First-principles data

| crystal | symmetry | system | theory | remark | ω_max(Γ) [cm-1] |
|---|---|---|---|---|---|
| Sc4Sb2SiP | P-3m1 | - | PBEsol | without LO-TO splitting | 336 |
| Li2Ba2STeF2 | P4mm | - | PET-MAD-S 1.6 (machine-learned potential) | without LO-TO splitting | 394 |
| Hf2Ga2C | R-3m | - | PET-MAD-S 1.6 (machine-learned potential) | without LO-TO splitting | 602 |
| Hf3As4 | C2/m | - | PET-MAD-S 1.6 (machine-learned potential) | without LO-TO splitting | 258 |
| RbCs3Se2 | P-4m2 | - | LDA | without LO-TO splitting | 115 |
| SnGe3S4 | Pmmm | - | PET-MAD-S 1.6 (machine-learned potential) | without LO-TO splitting | 228 |
| Pd3Sb2Sn3 | R-3m | - | PET-OMAD-S (machine-learned potential) | without LO-TO splitting | 216 |
| WNb6Si | Pm-3 | - | HSE06 | without LO-TO splitting | 261 |
| Mg7Pt | Fm-3m | - | SevenNet-l3i5 (machine-learned potential) | without LO-TO splitting | 279 |
| GaInMgSiO6 | R3 | - | MACE-MPA-0 (machine-learned potential) | without LO-TO splitting | 695 |
| GaSeO | P1 | - | MACE-MPA-0 (machine-learned potential) | doubtful; without LO-TO splitting | 520 |
| C2H3P | Cmc2_1 | P = 1.5 GPa | vdW-DF3-opt2 | without LO-TO splitting | 2927 |
| Pt2CoPd | P4/mmm | - | EAM (force field) | without LO-TO splitting | 222 |
| Bi2Sn2Mg | Cmc2_1 | - | PET-MAD-S 1.6 (machine-learned potential) | doubtful; without LO-TO splitting | 168 |
| SnCaSr2O | P4/mmm | - | MACE-MPA-0+D3(BJ) (machine-learned potential) | without LO-TO splitting | 265 |
| InAuPd | Imma | - | PET-OMat-S (machine-learned potential) | without LO-TO splitting | 203 |
| Hg2Mg2S3Se | R-3m | - | PET-OMat-S (machine-learned potential) | without LO-TO splitting | 316 |
| Ni3Sr2Sb4 | P-4m2 | - | PBEsol | without LO-TO splitting | 257 |
| C11H12FIN4O3 | P1 | P = 1 GPa | r2SCAN+D3(BJ) | without LO-TO splitting | 3714 |
| elpasolite Cs2NaYBr6 | Fm-3m | +1.6% biaxial strain in the (001) plane | PBEsol | without LO-TO splitting | 205 |
| RhIrBaO6 | P-31m | - | SevenNet-l3i5 (machine-learned potential) | without LO-TO splitting | 588 |
| BaFeTeO6 | P312 | - | PBEsol | without LO-TO splitting | 671 |
| YCaSe2 | R-3m | - | PBEsol | without LO-TO splitting | 218 |
| AlMnNb6 | Pm-3 | - | PET-OMat-S (machine-learned potential) | without LO-TO splitting | 305 |